According to r²SCAN, ordered SrIr2Sb0.5As1.5 (P-4m2) has an interband contribution to ε_2 at 3 eV of 8.1 and an interband contribution to ε_2 at 5 eV of 7.8.
At the r²SCAN level, Au6ZnGa (P-1) shows a V/N of 17.8 Å3/atom.
At the r²SCAN level, Mg5PtAu4 (P4/mmm) shows an elastic constant C11 of 111 GPa, an elastic constant C12 of 91.2 GPa, an elastic constant C13 of 94.4 GPa, an elastic constant C33 of 107 GPa, an elastic constant C44 of 61.5 GPa and an elastic constant C66 of 60.1 GPa.
At the r²SCAN level, Ti4ZnSnN2 (P-6m2) shows an average partial charge on titanium by Bader partitioning of 1.44 e, an average partial charge on zinc by Bader partitioning of -0.96 e, an average partial charge on tin by Bader partitioning of -0.92 e and an average partial charge on nitrogen by Bader partitioning of -1.93 e.
According to r²SCAN+rVV10, EuBiSb (Cmcm) has a plasma frequency of 4.20 eV, a square root of the mean-square Fermi velocity of 6.87 ×10⁵ m/s, a product of resistivity and mean free path of 22.6 ×10⁻¹⁶ Ω m², a lowest plasma frequency ω_p of 1.42 eV, an ω_p,max of 5.06 eV and a resistivity–mean free path product along the best axis of 14.5 ×10⁻¹⁶ Ω m².
At the r²SCAN level, SrMgSn(PO4)2 (P-1) shows an elastic constant C45 of 6.9 GPa, an elastic constant C46 of -4.7 GPa and an elastic constant C56 of -7.8 GPa.
According to r²SCAN, Ba2Bi2O5 (P21/c) has an elastic constant C44 of 33.6 GPa, an elastic constant C55 of 18.9 GPa, an elastic constant C66 of 22.9 GPa, an elastic constant C15 of -6.8 GPa, an elastic constant C25 of -11.0 GPa and an elastic constant C35 of 6.4 GPa.
According to r²SCAN, Mg5AuZn4 (P4/mmm) has an interband contribution to ε_2 at 0.5 eV of 90, an interband contribution to ε_2 at 0.75 eV of 97, an interband contribution to ε_2 at 1 eV of 63, an interband contribution to ε_2 at 1.25 eV of 40, an interband contribution to ε_2 at 1.5 eV of 24 and an interband contribution to ε_2 at 2 eV of 8.6.